Computed values

Q: What does TM give for VSCl (C2/m)?
A: The density of states within about 0.2 eV of the Fermi energy is 0.434 states/eV per atom, the spin polarisation near the Fermi level is -46.42 % and the maximum atom-resolved spin moment is 0.522 Bohr magnetons.

Q: What does HSE06 give for tetragonal VPd2Ag (P4/mmm)?
A: The density of states within about 0.2 eV of the Fermi energy is 0.669 states/eV per atom, the Fermi-surface average of vF is 4.346 10⁵ m/s, the G_VRH is 51.71 GPa, the isotropic Young's modulus in the Voigt–Reuss–Hill (VRH) scheme is 139.5 GPa, the elastic modulus C11 is 243.8 GPa and the elastic modulus C12 is 107.1 GPa.

Task: estimate the r2SCAN result for rhombohedral Y2PtAl3 (R-3m).
Answer: density of states within about 0.2 eV of the Fermi energy 0.557 states/eV per atom, direction-averaged Drude plasma frequency 4.120 eV, intraband plasma energy for polarisation parallel to the basal plane 3.931 eV, bare c-axis plasma frequency ωp,c 4.474 eV, direction-averaged ρλ 15.71 10⁻¹⁶ Ω m² and in-plane ρλ product 17.40 10⁻¹⁶ Ω m²

Q: What does GFN1-xTB (tight binding) give for 3R-NbS2 (R3m) (-1% equibiaxial strain in (0001)) (remark: doubtful: it relaxed to a cell whose proportions differ from the given one's by over 8%)?
A: The density of states within about 0.2 eV of the Fermi energy is 1.358 states/eV per atom, the Fermi-surface average of vF is 1.203 10⁵ m/s, the energy relative to the unstrained structure is 0.923 meV/atom and the avg. in-plane stress (+ = tension) is -1.438 GPa.

Q: What does r2SCAN+SOC give for tetragonal NbMo4Pt2Ru (P-4m2)?
A: The density of states within about 0.2 eV of the Fermi energy is 0.715 states/eV per atom.

Q: What does HSE06 give for ScNb2Mg (P4/mmm) (remark: doubtful: the average over energy may be far from the value at the Fermi level itself, and can even change the other way)?
A: The density of states within about 0.2 eV of the Fermi energy is 0.854 states/eV per atom.

Task: estimate the LDA+SOC result for CoPdSi (F-43m).
Answer: density of states within about 0.2 eV of the Fermi energy 0.633 states/eV per atom

Task: estimate the HSE06 result for rhombohedral Pd3Se2 (R32) (external pressure of 5 GPa).
Answer: density of states within about 0.2 eV of the Fermi energy 0.279 states/eV per atom

Task: estimate the PBEsol result for tetragonal Sc3ZnAl2 (P4/mmm) (+3% equibiaxial strain in (110)).
Answer: density of states within about 0.2 eV of the Fermi energy 0.592 states/eV per atom, energy relative to the unstrained structure 18.44 meV/atom and avg. in-plane stress (+ = tension) 5.020 GPa

Task: estimate the r2SCAN-L result for tetragonal Ir5Pt3 (P4/mmm) (external pressure of 7.5 GPa).
Answer: density of states within about 0.2 eV of the Fermi energy 1.315 states/eV per atom

Q: What does MS0 give for monoclinic TiNbSe4 (P2/m)?
A: The density of states within about 0.2 eV of the Fermi energy is 0.433 states/eV per atom.

Task: estimate the LDA result for orthorhombic HfRhPtAu (Pmmm).
Answer: density of states within about 0.2 eV of the Fermi energy 0.088 states/eV per atom, G_VRH 120.5 GPa, isotropic Young's modulus in the Voigt–Reuss–Hill (VRH) scheme 313.2 GPa, Poisson's ratio νH in the Hill approximation 0.299, polycrystalline P-wave velocity 4.829 km/s and transverse elastic wave velocity in the polycrystal 2.585 km/s

Q: What does r2SCAN+SOC give for tetragonal HfTiRuN3 (I4mm)?
A: The density of states within about 0.2 eV of the Fermi energy is 0.237 states/eV per atom.

Q: What does HSE06 give for hexagonal CaNi3Al2 (P6/mmm)?
A: The density of states within about 0.2 eV of the Fermi energy is 0.240 states/eV per atom.

Task: estimate the HSE12s+SOC result for C49 TiSi2.
Answer: density of states within about 0.2 eV of the Fermi energy 0.197 states/eV per atom

Task: estimate the HISS result for PbGe3 (R3m) (on the lattice of SnGe3).
Answer: density of states within about 0.2 eV of the Fermi energy 0.036 states/eV per atom

Task: estimate the optB88-vdW result for orthorhombic Nb7Cr (Cmmm).
Answer: density of states within about 0.2 eV of the Fermi energy 1.372 states/eV per atom

Task: estimate the r2SCAN result for Mo3N2 (R-3c).
Answer: density of states within about 0.2 eV of the Fermi energy 0.555 states/eV per atom

Task: estimate the SCAN+rVV10 result for MnP-type ZrTe (Pnma).
Answer: density of states within about 0.2 eV of the Fermi energy 0.394 states/eV per atom

Task: estimate the HSE12s result for trigonal Si3C (P-3m1) (under uniaxial strain of +3% in the [11-20] direction).
Answer: density of states within about 0.2 eV of the Fermi energy 0.103 states/eV per atom, energy relative to the unstrained structure 7.154 meV/atom and applied uniaxial stress (σ > 0 for tension) 5.468 GPa

Q: What does r2SCAN give for tetragonal Ta3Nb4 (I4/mmm) (-1.6% equibiaxial strain in (001))?
A: The density of states within about 0.2 eV of the Fermi energy is 1.396 states/eV per atom, the energy relative to the unstrained structure is 6.415 meV/atom and the avg. in-plane stress (+ = tension) is -3.705 GPa.

Task: estimate the WC result for cubic ScWV4 (F-43m) (remark: doubtful: the average over energy may be far from the value at the Fermi level itself, and can even change the other way).
Answer: density of states within about 0.2 eV of the Fermi energy 1.877 states/eV per atom

Task: estimate the r2SCAN+SOC result for orthorhombic Zr2GaP (Cmcm).
Answer: density of states within about 0.2 eV of the Fermi energy 0.391 states/eV per atom

Q: What does optB88-vdW give for orthorhombic ordered YZn2Al0.5Ga1.5 (C222)?
A: The density of states within about 0.2 eV of the Fermi energy is 0.230 states/eV per atom.

Task: estimate the r2SCAN+D3(BJ)-ATM result for V2CuS4 (Imm2) (at 10 GPa).
Answer: density of states within about 0.2 eV of the Fermi energy 0.572 states/eV per atom

Q: What does OFR2 give for trigonal ordered SnSi1.5Ge0.5C2 (P3m1) (under uniaxial strain of +0.5% in the [11-20] direction)?
A: The density of states within about 0.2 eV of the Fermi energy is 0.097 states/eV per atom.

Task: estimate the PBEsol result for rhombohedral MoZn2 (R-3m) (fixed MoPd2 cell).
Answer: density of states within about 0.2 eV of the Fermi energy 0.534 states/eV per atom, Fermi-surface average of vF 5.167 10⁵ m/s, direction-averaged Drude plasma frequency 5.345 eV, intraband plasma energy for polarisation parallel to the basal plane 5.814 eV, bare c-axis plasma frequency ωp,c 4.253 eV and direction-averaged ρλ 9.948 10⁻¹⁶ Ω m²

Q: What does HLE17 give for tetragonal Tl2AsBi (I-42d)?
A: The density of states within about 0.2 eV of the Fermi energy is 0.132 states/eV per atom.

Task: estimate the HSEsol result for AlB2-type TiB2 (P6/mmm) (-1.2% biaxial strain in the (10-10) plane).
Answer: density of states within about 0.2 eV of the Fermi energy 0.091 states/eV per atom, energy relative to the unstrained structure 5.352 meV/atom and avg. in-plane stress (+ = tension) -8.983 GPa

Task: estimate the HISS result for cubic Mo6GaSb (Pm-3).
Answer: density of states within about 0.2 eV of the Fermi energy 0.404 states/eV per atom

Q: What does r2SCAN+D4 give for orthorhombic La2AlTe (Cmcm) (fixed La2InTe cell)?
A: The density of states within about 0.2 eV of the Fermi energy is 0.684 states/eV per atom.

Task: estimate the mBEEF result for rhombohedral CsWBr6 (R-3m) ((0001)-plane biaxial strain: +4.5%, cell clamped out of plane).
Answer: density of states within about 0.2 eV of the Fermi energy 1.596 states/eV per atom, energy relative to the unstrained structure 8.054 meV/atom and avg. in-plane stress (+ = tension) 0.732 GPa